formula, system, method, remark, result
atomic Ti adsorbed on N/Ti-terminated TiN(100), -, rev-vdW-DF2, -, net Bader charge on the adsorbate 0.73 e; work function change on adsorption (one adsorbate per 1.07 nm²) -0.13 eV; highest harmonic wavenumber of the adsorbate 306 cm-1
"Ti(OMe)4 adsorbed on Si(100)-(2×1), with one OH and one H on each dimer, and every OH on the same side of the row", 0.85 intact molecules per nm², r2SCAN+rVV10, "at best metastable, as a reacted form is lower in r2SCAN+rVV10", net Bader charge on the adsorbate -0.01 e; vacuum level shift on adsorption -0.28 eV
RuO2 on I-precovered Ru(0001) (5.9 I/nm²), A = 1.02 nm², rev-vdW-DF2, -, net Bader charge on the adsorbate -0.81 e; work function change on adsorption 0.18 eV; highest harmonic wavenumber of the adsorbate 606 cm-1
CH3N(CH)CH2CN(CH)CH3/Co(0001), -, rev-vdW-DF2, -, net Bader charge on the adsorbate -1.02 e; work function change on adsorption (one adsorbate per 0.85 nm²) -1.67 eV; highest harmonic wavenumber of the adsorbate 3029 cm-1
incoming H atom adsorbed on Rh(111) with 7.9 H per nm² already on the surface, A = 1.01 nm², rev-vdW-DF2, -, net Bader charge on the adsorbate -0.13 e; work function change on adsorption 0.02 eV; highest harmonic wavenumber of the adsorbate 1132 cm-1
C6H6 on the (110) surface of molybdenum precovered with 4.5 CN species per nm², A = 1.12 nm², rev-vdW-DF2, "the layer rearranges into a higher form than its reference, and a lower one may exist", net Bader charge on the adsorbate -0.64 e; work function change on adsorption -0.68 eV; highest harmonic wavenumber of the adsorbate 3104 cm-1
SiICH3/t-MoSi2(112) (Si-terminated), -, rev-vdW-DF2, -, net Bader charge on the adsorbate 0.05 e; work function change on adsorption (one adsorbate per 1.24 nm²) 0.04 eV; highest harmonic wavenumber of the adsorbate 3025 cm-1
HCOOH adsorbed on the clean Cu2O(111) surface, 0.81 intact molecules per nm², r2SCAN+rVV10, "partly dissociated, with a bond stretched by over 18%", net Bader charge on the adsorbate -0.02 e; vacuum level shift on adsorption -0.20 eV
N2 adsorbed on the clean GaN(10-10) surface, 1.01 intact molecules per nm², r2SCAN+rVV10, -, net Bader charge on the adsorbate 0.00 e; vacuum level shift on adsorption -0.28 eV
"atomic O adsorbed on Si0.5Ge0.5(100)-(2×1), with one Cl on each dimer atom", surface coverage 0.82 /nm², r2SCAN+rVV10, one random arrangement of the alloy; a bond of the surface opens, net Bader charge on the adsorbate -1.69 e; vacuum level shift on adsorption 0.00 eV; magnitude of the adsorbate's Hirshfeld spin moment 0.00 μB
O2 adsorbed on the clean Cu(111) surface, 1.14 intact molecules per nm², r2SCAN+rVV10, -, net Bader charge on the adsorbate -1.12 e; work function change on adsorption 0.38 eV; magnitude of the adsorbate's Hirshfeld spin moment 0.00 μB
HF adsorbed on Ir(211) precovered with 3.7 N per nm², 1.09 nm² cell, rev-vdW-DF2, -, net Bader charge on the adsorbate -0.03 e; work function change on adsorption 0.08 eV; highest harmonic wavenumber of the adsorbate 3489 cm-1